Computed values

| formula | system | functional | remark | TS energy relative to separated reactants [eV] | activation barrier from the adsorbed state [eV] | inhibitor-induced shift in transition-state energy (inhibited minus uninhibited surface, each at its best site) [eV] | ΔE_rxn (separated reactants → adsorbed products) [eV] | overall reaction energy, separated reactants to separated products [eV] |
|---|---|---|---|---|---|---|---|---|
| amorphous SiO2 surface with an OH density of 4.1 nm⁻² | reaction Mo(CO)6 → Mo(CO)5* + CO at a full inhibitor layer of CF3COOH (bound by CF3COOH + OH* → C2O2F3* + H2O; 3.4 per nm²), less one molecule per cell,, 1.45 nm² cell | HSE06-D3(BJ)//r2SCAN+rVV10 | not checked against measurements; one patch of a glass that a learned potential made; the slab has a lower form | 0.85 | 1.47 | 0.60 | 0.47 | 0.67 |